{"formula": "a-InGaZnO4 (low density, 4.75 g/cc)", "case": "In atom (with a share of the trapped electrons; neighbours O at 2.03, 2.12 and 2.18 Å; nearest metal Ga at 2.83 Å; 3.03 Å from the defect) at interstitial H (charge -1; as a hydroxyl; nearest metals Ga at 2.6 Å, In at 2.9 Å, In at 3.0 Å, Ga at 3.8 Å and Zn at 3.8 Å)", "xc": "r²SCAN ΔSCF", "remark": "not checked against measurements; a learned potential made the glass; metals trap two of the electrons, and in HSE06 such forms are almost never as stable as charge +1; without the cell's charged background, about 0.2 eV higher per unit of positive charge", "ΔE_B(In 3d) with respect to the pristine-film In average [eV]": -0.58}